- RbTeCl₆ (space group R3̄m): r²SCAN+rVV10 closest Te–Cl contact distance 2.46 angstrom, closest Rb–Cl contact distance 3.39 angstrom
- Y₂Au₂In₃ (space group C2/m): r²SCAN closest Au–In contact distance 2.79 angstrom, closest Y–Au contact distance 3.04 angstrom
- Cs4Ca3InBr12 (space group Im-3m): r²SCAN+rVV10 closest Ca–Br contact distance 2.83 angstrom, closest In–Br contact distance 2.84 angstrom, closest Cs–Br contact distance 4.01 angstrom
- Zr4Co7Si6 (space group Im-3m): r²SCAN closest Co–Si contact distance 2.34 angstrom, closest Zr–Co contact distance 2.72 angstrom
- CsZnGaBr₄ (space group P2₁/m): r²SCAN+rVV10 closest Zn–Br contact distance 2.38 angstrom, closest Ga–Br contact distance 2.90 angstrom, closest Cs–Br contact distance 3.52 angstrom
- La₆NiIn₂ (space group P6̄2m): r²SCAN closest La–Ni contact distance 2.88 angstrom, closest La–In contact distance 3.40 angstrom
- ScInPo2 (space group R-3m): r²SCAN+rVV10 closest Sc–Po contact distance 3.03 angstrom, closest In–Po contact distance 3.38 angstrom
- La₂Ag₃AuSn₄ (space group P4̄m2): r²SCAN closest Ag–Sn contact distance 2.65 angstrom, closest Au–Sn contact distance 2.76 angstrom, closest La–Sn contact distance 3.48 angstrom